Computed values

According to PBEsol+D3, a (112̄0) slab of trigonal Al₂NP (P3m1) (5.2 Å thick film) has an electron affinity (EA) of 3.99 eV.
At the DFT-LDA level, a 2D sheet of monoclinic InGa₃Se₄ (Cm) (1-layer slab) (remark: doubtful) shows an electron affinity (EA) of 4.11 eV.